CCSD(T)//ωB97X-D3(BJ) predicts that the gas-phase dissociative electron attachment e⁻ + WO → W + O⁻ (remark: not checked against measurements; some of this molecule's thresholds have a large triples correction; includes a large, rough spin-orbit shift; a ground state's spin is unsure) has a thermochemical threshold energy at 0 K of 6.01 eV. B2GP-PLYP-D3(BJ)//ωB97X-D3(BJ) gives the gas-phase ion-pair formation e⁻ + Rh(Me-amd)(C2H4)2 → Rh(C2H4)2⁺ + Me-amd⁻ + e⁻ (Me-amd: N,N'-dimethylacetamidinato) (remark: not checked against measurements; a ground state's spin is unsure) a thermochemical threshold energy at 0 K of 8.67 eV.